First-principles data

Formula; Space group; System; Theory; Remark; Result
Ni3Si (trinickel silicide); Pm-3m, no. 221; added Zn atom, having taken the site of one Ni, which it pushed off; r2SCAN; -; "Zn Bader charge 0.38 e; magnetic moment on the Zn atom 0.01 μB; V_rel 21.7 Å^3; closest Zn-Ni contact 2.47 Å; closest Zn-Si contact 2.63 Å"
single interstitial Zn atom in a-Ni55W45; -; relaxed from the largest voids, mean over sites; r2SCAN; a learned potential made the glass; "Zn Bader charge at the local minimum 0.06 e; atomic volume of Zn at its relaxed site from Bader analysis 11.7 Å^3; local magnetic moment of Zn in the relaxed position 0 μB; d_NN of Zn at its relaxed site 2.39 Å"
single interstitial Zn atom in a-SnO2; -; charge +2, mean over cells; r2SCAN; a learned potential made the glass; "Bader charge on the zinc (Zn) atom at the migration transition state 1.27 e; total spin moment at the transition state (TS) of the hop 0.0 μB; nearest-neighbour distance of Zn at the migration saddle point 1.83 Å; transition-state strain energy of the glass matrix for migration 2.73 eV"
TiTaN2; I41/amd; Zn on Ta's site, an ordered alloy; r2SCAN; -; "Zn Bader charge 1.23 e; magnetic moment on the Zn atom 0 μB; V_rel -0.2 Å^3; closest Zn-N contact 2.11 Å"
Mo2C; Pbcn; Zn migration by the interstitial mechanism, axes a < c < b; r2SCAN; -; "q_Bader(Zn) at the transition state 0.00 e; transition-state zinc magnetic moment 0 μB; V_rel (saddle point) 15.0 Å^3; minimum Zn-Mo distance at the transition state 2.26 Å; minimum Zn-C distance at the transition state 2.46 Å"
α-alumina; -; Zn_Al–Cl_O pair, charge 0, atom: Zn with 5 O at 1.86 to 2.41 Å and 1 Cl at 2.35 Å, part of the defect; r2SCAN; -; Zn Bader charge q (ground state) 1.33 e
Mo3Al; Pm-3n, no. 223; Zn diffusing by the vacancy mechanism, on Mo's site, paired with a vacancy of Mo; r2SCAN; -; "Bader charge of Zn in the lowest-energy configuration -0.22 e; magnetic moment of Zn in the lowest-energy state 0 μB; ΔV_rel (ground state) -3.9 Å^3; shortest Zn–Al interatomic distance in the most stable configuration 2.63 Å; shortest Zn–Mo interatomic distance in the most stable configuration 2.74 Å"
AlN (aluminum nitride); -; V_N–Zn_Al pair, charge -2, atom: Zn with 3 N at 2.07 to 2.20 Å and 1 Al at 2.62 Å, part of the defect; r2SCAN; leaves out electrons in basins with no nucleus; Zn Bader charge q (ground state) 0.44 e
ZnTe (zinc telluride); F-43m, no. 216; -; r2SCAN; -; "Bader atomic charge on Zn, site with 4 Te neighbours 0.59 e; Bader atomic charge on Te, site with 4 Zn neighbours -0.59 e"
fluorinated wurtzite ZnO(10-10) (F coverage 11.9 nm⁻²); -; "surface Zn atom (bonded to 2 F and 2 O, and to F of the adsorbate; 1.3 Å below the adsorbate-free surface's top heavy atom) beside reacted XeF2 (split into FXe (on O) and F (on Zn)), coverage 0.75 per nm²"; r²SCAN on r²SCAN+rVV10 geometries; "the surface is metastable, as it has a lower form; other products may be lower"; "ground-state q_Bader(Zn) 1.42 e; final-state Bader charge of Zn, including the core-hole charge 2.01 e"
ZnSe (zinc selenide); -; Al_Zn, charge +1, atom: Zn with 4 Se at 2.44 to 2.51 Å, 4.0 Å from the defect; r2SCAN; -; "Zn Bader charge q (ground state) 0.80 e; Bader charge difference Δq of Zn (defective minus pristine crystal) 0.00 e"